Computed values

a-HfO2 (6.7 F/nm²), C atom (bonded to 3 H and C) of intact adsorbed EtOH, coverage 0.84 × 10¹⁴ cm⁻² by r2SCAN ΔSCF on r2SCAN+rVV10 geometries (remark: its lab check passed, but had no case like this; one small patch, and a learned potential made the glass; the surface is metastable, as it has a lower form; a bond of the surface opens) → C 1s core-level binding energy (CLBE, from the surface's pre-adsorption vacuum level, aligned to one measured peak) 290.84 eV